Computed values

HSE06 on r²SCAN geometries run on amorphous Ga-Zn oxide (Ga:Zn = 1:1), Ga atom (bonded to 5 O; 3.69 Å from the defect) at an O vacancy (charge 0; the missing O was bonded to 2 Ga and 1 Zn; nearest metals Zn at 1.5 Å, Ga at 1.6 Å, Ga at 2.5 Å, Zn at 3.0 Å and Ga at 3.3 Å) (remark: such values missed their lab check; a learned potential made the glass) finished: ⁷¹Ga quadrupolar coupling constant C_Q = -22.0 MHz
HSE06 on r²SCAN geometries run on amorphous In-Ga-Zn oxide (In:Ga:Zn = 1:3:2), Ga atom (bonded to 4 O at 1.84 to 1.91 Å), defect-free, quenched sample 8 (remark: such values missed their lab check; a learned potential made the glass) finished: ⁷¹Ga quadrupolar coupling constant C_Q = 18.9 MHz
DFT-r2SCAN run on amorphous In-Ga mixed oxide with a molar In-to-Ga ratio of 1:5, Ga atom (bonded to 4 O; to 5 O without the defect; 3.34 Å from the defect) at interstitial H (charge -1; as a hydroxyl; nearest metals Ga at 2.3 Å, Ga at 2.6 Å, In at 2.7 Å, Ga at 2.8 Å and Ga at 3.1 Å) (remark: such values missed their lab check; a learned potential made the glass; metals trap two of the electrons, and in HSE06 such forms are almost never as stable as charge +1) finished: ⁷¹Ga quadrupolar coupling constant C_Q = 26.2 MHz, EFG tensor asymmetry = 0.55
DFT-r2SCAN run on amorphous In-Ga-Zn oxide (In:Ga:Zn = 2:3:1), Ga atom (with a share of the trapped electrons; neighbours O at 1.88, 1.91 and 1.96 Å; nearest metal In at 2.65 Å; 3.05 Å from the defect) at interstitial H (charge -1; as a hydroxyl; nearest metals Ga at 2.4 Å, Zn at 2.6 Å, In at 2.8 Å, Ga at 3.0 Å and Ga at 3.1 Å) (remark: such values missed their lab check; a learned potential made the glass; metals trap two of the electrons, and in HSE06 such forms are almost never as stable as charge +1; includes a lasting rearrangement of the glass; the sign means little, as η is near 1) finished: ⁷¹Ga quadrupolar coupling constant C_Q = -28.3 MHz, EFG tensor asymmetry = 0.93
HSE06 on r²SCAN geometries run on amorphous In-Ga-Zn-O (In:Ga:Zn = 1:4:1), Ga atom (bonded to 4 O at 1.78 to 1.87 Å) (the lower in coupling of 2 such), non-defective cell, melt-quench realization 5 (remark: such values missed their lab check; a learned potential made the glass) finished: ⁷¹Ga quadrupolar coupling constant C_Q = -22.0 MHz
DFT-r2SCAN run on amorphous In-Ga mixed oxide with a molar In-to-Ga ratio of 2:1, Ga atom (bonded to 4 O; 3.03 Å from the defect) at interstitial H (charge -1; as a hydroxyl; nearest metals Ga at 2.3 Å, Ga at 2.4 Å, In at 2.6 Å, In at 2.8 Å and Ga at 3.0 Å) (remark: such values missed their lab check; a learned potential made the glass; it may ionize in a larger cell; metals trap two of the electrons, and in HSE06 such forms are almost never as stable as charge +1; includes a lasting rearrangement of the glass) finished: ⁷¹Ga quadrupolar coupling constant C_Q = 23.3 MHz, EFG tensor asymmetry = 0.74
LAK on r²SCAN geometries run on amorphous In-Ga mixed oxide with a molar In-to-Ga ratio of 1:2, Ga atom (bonded to 4 O; 3.73 Å from the defect) at interstitial H (charge -1; as H on metal; nearest metals Ga at 1.6 Å, Ga at 2.0 Å, Ga at 2.9 Å, Ga at 3.0 Å and In at 3.1 Å) (remark: such values missed their lab check; a learned potential made the glass; usually not the lowest form at this charge) finished: ⁷¹Ga quadrupolar coupling constant C_Q = -17.4 MHz
DFT-r2SCAN run on amorphous In-Ga mixed oxide with a molar In-to-Ga ratio of 3:1, Ga atom (bonded to 5 O at 1.85 to 2.05 Å), non-defective cell, melt-quench realization 5 (remark: such values missed their lab check; a learned potential made the glass; the sign means little, as η is near 1) finished: ⁷¹Ga quadrupolar coupling constant C_Q = 6.1 MHz, EFG tensor asymmetry = 0.93
LAK on r²SCAN geometries run on amorphous Ga-Zn mixed oxide with a molar Ga-to-Zn ratio of 1:2, Ga atom (bonded to 4 O; 3.87 Å from the defect) at interstitial H (charge -1; as H on metal; nearest metals Zn at 1.6 Å, Zn at 1.8 Å, Ga at 3.2 Å, Ga at 3.4 Å and Zn at 3.5 Å) (remark: such values missed their lab check; a learned potential made the glass; usually not the lowest form at this charge; includes a lasting rearrangement of the glass) finished: ⁷¹Ga quadrupolar coupling constant C_Q = 14.3 MHz
DFT-r2SCAN run on amorphous In-Ga-Zn-O (In:Ga:Zn = 3:2:1), Ga atom (bonded to 4 O at 1.83 to 1.91 Å), non-defective cell, melt-quench realization 4 (remark: such values missed their lab check; a learned potential made the glass) finished: ⁷¹Ga quadrupolar coupling constant C_Q = 25.6 MHz, EFG tensor asymmetry = 0.27
LAK on r²SCAN geometries run on non-crystalline InGaZnO4, Ga atom (bonded to 4 O; 3.28 Å from the defect) at an O vacancy with one H 2.2 Å away (charge -1; as H on metal; the missing O was bonded to 1 Ga and 2 Zn; the metals nearest to the vacant site are Zn at 1.6 Å, Ga at 1.7 Å, Zn at 1.7 Å, Zn at 2.7 Å and Zn at 3.3 Å) (remark: such values missed their lab check; a learned potential made the glass; it may ionize in a larger cell; metals trap two of the electrons, and in HSE06 such forms are almost never as stable as charge +1) finished: ⁷¹Ga quadrupolar coupling constant C_Q = -22.3 MHz
DFT-r2SCAN run on amorphous In-Ga-Zn oxide (In:Ga:Zn = 5:1:6), Ga atom (bonded to 4 O; 2.71 Å from the defect) at interstitial H (charge +1; as a hydroxyl; nearest metals In at 2.5 Å, In at 2.6 Å, In at 2.7 Å, Ga at 2.7 Å and Zn at 3.0 Å) (remark: such values missed their lab check; a learned potential made the glass; the sign means little, as η is near 1) finished: ⁷¹Ga quadrupolar coupling constant C_Q = 17.1 MHz, EFG tensor asymmetry = 0.90